Computed values

formula	system	theory	remark	result
solid Hf(C5H5)2(CH6B)2 (CH6B has SMILES [BH3-]C)	molecular crystal, space group Pna21, 4 formula units per primitive cell, hypothetical packing copied from the Zr analogue	r2SCAN-D4//rev-vdW-DF2	the same calculation in rev-vdW-DF2 missed its lab check on differences between like compounds	ΔE$_{sub}$ (static, no vibrations) 102.1 kJ mol⁻¹; heat of sublimation at 298 K (approximated as static energy − 2RT) 97.1 kJ mol⁻¹; D4 London dispersion contribution to the sublimation energy (no vibrations) 60.1 kJ mol⁻¹
solid Rh(C6H10O)(C5H5) (C6H10O has SMILES C=CCOCC=C)	hypothetical molecular crystal isostructural with its cobalt counterpart, space group P21/c, 4 formula units per primitive cell	rev-vdW-DF2	this method missed its lab check on differences between like compounds; this functional's sublimation energies depend on the pseudopotentials	ΔE$_{sub}$ (static, no vibrations) 102.3 kJ mol⁻¹; heat of sublimation at 298 K (approximated as static energy − 2RT) 97.3 kJ mol⁻¹; static sublimation energy without molecular relaxation 103.3 kJ mol⁻¹; energy change on relaxing an isolated molecule from its crystal geometry -1.1 kJ mol⁻¹
sublimation 1/2 Ga2(OtBu)2(Me)2Cl2(s) → GaC5ClH12O(g)	molecular solid crystallizing in P21/c, primitive cell containing 2 formula units	r2SCAN+rVV10//rev-vdW-DF2	the same calculation in rev-vdW-DF2 missed its lab check on differences between like compounds	ΔE$_{sub}$ (static, no vibrations) 168.5 kJ mol⁻¹; heat of sublimation at 298 K (approximated as static energy − 2RT) 163.6 kJ mol⁻¹
solid Zr(C17H16)(Me)2 (C17H16 has SMILES CC(C)(c1ccc[cH-]1)c1cc[c-]2ccccc12)	molecular solid crystallizing in P$\bar{1}$, primitive cell containing 2 formula units	r2SCAN-D4//rev-vdW-DF2	the same calculation in rev-vdW-DF2 missed its lab check on differences between like compounds	ΔE$_{sub}$ (static, no vibrations) 112.0 kJ mol⁻¹; heat of sublimation at 298 K (approximated as static energy − 2RT) 107.0 kJ mol⁻¹; D4 London dispersion contribution to the sublimation energy (no vibrations) 71.0 kJ mol⁻¹
solid W(C6H9)(C5H5)(CO)2 (C6H9 has SMILES C1=CCCC[CH-]1)	molecular crystal, space group P21/c, 4 formula units per primitive cell, hypothetical packing copied from the Cr analogue	rev-vdW-DF2	this method missed its lab check on differences between like compounds; this functional's sublimation energies depend on the pseudopotentials	ΔE$_{sub}$ (static, no vibrations) 113.7 kJ mol⁻¹; heat of sublimation at 298 K (approximated as static energy − 2RT) 108.8 kJ mol⁻¹; static sublimation energy without molecular relaxation 115.5 kJ mol⁻¹; energy change on relaxing an isolated molecule from its crystal geometry -1.7 kJ mol⁻¹
sublimation reaction 2 HfCl$_4$(s) → Hf$_2$Cl$_8$(g)	chain-like P2/c structure with a 2-formula-unit primitive cell	r2SCAN+rVV10//rev-vdW-DF2	the same calculation in rev-vdW-DF2 missed its lab check on differences between like compounds	ΔE$_{sub}$ (static, no vibrations) 179.5 kJ mol⁻¹; ΔH$_{sub}$(298 K) 174.6 kJ mol⁻¹
solid C8H24N4O4Si (SMILES CN(C)O[Si](ON(C)C)(ON(C)C)ON(C)C)	molecular crystal, space group P21/c, 4 formula units per primitive cell	rev-vdW-DF2	this method missed its lab check on differences between like compounds; this functional's sublimation energies depend on the pseudopotentials	ΔE$_{sub}$ (static, no vibrations) 110.3 kJ mol⁻¹; heat of sublimation at 298 K (approximated as static energy − 2RT) 105.3 kJ mol⁻¹; static sublimation energy without molecular relaxation 118.7 kJ mol⁻¹; energy change on relaxing an isolated molecule from its crystal geometry -8.5 kJ mol⁻¹
IrF$_6$ as a crystalline solid	molecular crystal, space group Pnma, Z = 4	PBE0-D4//rev-vdW-DF2	the same calculation in rev-vdW-DF2 missed its lab check on differences between like compounds	ΔE$_{sub}$ (static, no vibrations) 37.5 kJ mol⁻¹; ΔH$_{sub}$(298 K) 32.4 kJ mol⁻¹; D4 London dispersion contribution to the sublimation energy (no vibrations) 42.9 kJ mol⁻¹
solid Ga(Me)3	molecular crystal, space group C2/c, 8 formula units per primitive cell	PBE0-D4//rev-vdW-DF2	the same calculation in rev-vdW-DF2 missed its lab check on differences between like compounds	ΔE$_{sub}$ (static, no vibrations) 58.3 kJ mol⁻¹; ΔH$_{sub}$(298 K) 50.6 kJ mol⁻¹; D4 London dispersion contribution to the sublimation energy (no vibrations) 52.6 kJ mol⁻¹
solid Zn(tmeda)(OAc)2	molecular solid crystallizing in C2/c, primitive cell containing 2 formula units	r2SCAN+rVV10//rev-vdW-DF2	the same calculation in rev-vdW-DF2 missed its lab check on differences between like compounds; the molecule's bonding changes as it leaves the crystal	ΔE$_{sub}$ (static, no vibrations) 142.8 kJ mol⁻¹; heat of sublimation at 298 K (approximated as static energy − 2RT) 137.8 kJ mol⁻¹
solid Mo(C5H12N2S)(CO)5 (C5H12N2S has SMILES CN(C)C(=S)N(C)C)	molecular solid crystallizing in P21/c, primitive cell containing 4 formula units	PBE0-D4//rev-vdW-DF2	the same calculation in rev-vdW-DF2 missed its lab check on differences between like compounds	ΔE$_{sub}$ (static, no vibrations) 118.7 kJ mol⁻¹; ΔH$_{sub}$(298 K) 113.3 kJ mol⁻¹; D4 London dispersion contribution to the sublimation energy (no vibrations) 112.7 kJ mol⁻¹
sublimation 1/2 Rh2(C8H10F3N2)4(s) → RhC16F6H20N4(g) (C8H10F3N2 has SMILES CC(C)(C)c1cc(C(F)(F)F)[n-]n1)	molecular solid, space group I41/a, 2 f.u. per primitive cell, ordered approximation to the disordered crystal	r2SCAN+rVV10//rev-vdW-DF2	the same calculation in rev-vdW-DF2 missed its lab check on differences between like compounds	ΔE$_{sub}$ (static, no vibrations) 367.5 kJ mol⁻¹; heat of sublimation at 298 K (approximated as static energy − 2RT) 362.6 kJ mol⁻¹